First-principles data

compound & case & method & remark & result \\
\hline
Si-N bond breaking by H2O (aqueous, Si3N4 cluster model Si(NHSiH$_3$)$_2$F-NHSiH$_3$) & associative pathway in pure water, 3 extra explicit H2O & PBE0-D3(BJ)/SMD//B3LYP-D4 & this method missed its lab check; ωB97M-V's Si-N barriers are far below those from measured etch rates & effective activation Gibbs energy at 25 °C (maximum rise above the lowest preceding minimum, reactants included) 64.3 kJ mol⁻¹; log10 of the reaction rate per bond in 1/s from the Eyring equation for pure water at 25 °C 1.5 \\
Si–Si bond cleavage in the silicon cluster model Si(SiH$_3$)$_2$(OH)-SiH$_3$ by HF with HCl in aqueous solution & 3 more waters included explicitly, 1 mol dm⁻³ etchant with its components already associated, proceeds associatively & ωB97M-V/C-PCM//B3LYP-D4 & this method missed its lab check & effective activation Gibbs energy at 25 °C (maximum rise above the lowest preceding minimum, reactants included) 129.5 kJ mol⁻¹; log10 of the reaction rate per bond in 1/s from the Eyring equation at 25 °C with the preassociated etchant complex at 1 M -9.9 \\